Calculated properties

With DFT-LDA, we obtain for O5Sc2SeSr3 (space group P4/mmm, No. 123) (remark: doubtful: it includes the strain energy of another functional's geometry) a formation energy of -3.32 eV/atom.

With vdW-DF3-opt2, we obtain for Ti2Zn3Ga (space group Pmm2) (remark: doubtful: it includes the strain energy of another functional's geometry) a formation energy of -0.29 eV/atom.